First-principles data

Crystal	Case	Theory	Remark	Quadrupole coupling C_Q of ⁶⁷Zn [MHz]	Field-gradient asymmetry η
InGaZnO4 (amorphous, low density, 5.24 g/cm³)	Zn atom (bonded to 4 O at 1.92 to 2.16 Å), non-defective cell, melt-quench realization 8	DFT (r2SCAN)	such values missed their lab check; a learned potential made the glass; the sign means little, as η is near 1	-19.7	0.93